Formula	Space group	Case	Functional	Remark	Result
ordered MoTa$_{0.5}$Nb$_{0.5}$C$_{2}$	#25	in the unit cell of Ti$_{2}$TaNbC$_{4}$	DFT-HSE06	-	DOS near E$_{F}$ (about ±0.2 eV) 0.393 states/eV per atom
KNaS	#129	-	DFT-PBEsol	-	lowest optical-branch frequency at the BZ center (negative for an imaginary mode) 86.95 cm^-1; average ε$_{∞}$ 3.375; direction-averaged n(0) 1.837; double refraction (n$_{e}$ − n$_{o}$) 0.003
ordered Sn$_{0.2}$Ge$_{0.8}$	#160	at 6 GPa	DFT-PBEsol	-	lowest optical-branch frequency at the BZ center (negative for an imaginary mode) 29.80 cm^-1
Ta2NbB6	P6/mmm	-	mBEEF	-	DOS near E$_{F}$ (about ±0.2 eV) 0.305 states/eV per atom
MoCu$_{4}$	#87	in the unit cell of MoNi$_{4}$	vdW-DF2	-	DOS near E$_{F}$ (about ±0.2 eV) 0.963 states/eV per atom
SbAsN$_{6}$	#146	-	DFT-PBEsol	doubtful	static dielectric constant ε$_{0}$ 16
Cs$_{2}$Au$_{2}$HfSe$_{3}$S	#1	-	DFT-r2SCAN	doubtful	directionally averaged hole effective mass (harmonic mean) 0.678 m₀
MoAu$_{5}$	#65	-	MACE-MPA-0 (machine-learned potential)	not the ground state	V/N 18 Å^3/atom
V6NbMo	Amm2	-	DFT-r2SCAN	-	DOS near E$_{F}$ (about ±0.2 eV) 1.482 states/eV per atom
HgHBr	#1	-	PET-OMat-S (machine-learned potential)	-	V/N 30 Å^3/atom
HfRuVN$_{3}$	#44	-	DFT-HSE06	doubtful: a missing or small moment may come from starting with too little spin, or none	V/N 11 Å^3/atom
ordered Na$_{0.5}$Li$_{0.5}$CaSb$_{0.25}$As$_{0.25}$P$_{0.5}$	#6	-	DFT-PBEsol	-	static dielectric constant ε$_{0}$ 11